* tetragonal TiNbCuAl5 (space group P4/mmm, No. 123): PET-MAD-S 1.6 (machine-learned potential) (remark: without LO-TO splitting) highest optical phonon frequency at Γ 359 1/cm
* K2SeBr6 (space group Fm-3m), +2% uniaxial strain along [111]: DFT (PBE) computed smallest direct gap 1.944 eV
* SnHf2SiO8 (space group Cmm2): r2SCAN+rVV10 formation energy -3.02 eV per atom
* tetragonal Pb2CoReO6 (space group I4/m, No. 87): DFT-LDA density of states within about 0.2 eV of the Fermi energy 0.491 states/eV per atom, spin polarisation in the vicinity of the Fermi level -37.94 %, highest spin magnetic moment among all atomic sites 2.397 Bohr magnetons
* tetragonal Cs2Mg5V2Sn (space group I4/mmm, No. 139): DFT (PBE) highest spin magnetic moment among all atomic sites 3.080 Bohr magnetons
* orthorhombic LiSbSe2 (space group Pmmm, No. 47): DFT-LDA (remark: doubtful: it includes the strain energy of another functional's geometry) relative energy E_rel (reference: I41/amd ordering) 49.80 meV per atom
* tetragonal ordered Mg0.5Cd0.5PbO2 (space group P4mm, No. 99): r2SCAN meta-GGA average electron effective mass 0.68 m_0
* NbMoO4 (space group C2/m): DFT-LDA (remark: doubtful: it includes the strain energy of another functional's geometry) formation energy -2.68 eV per atom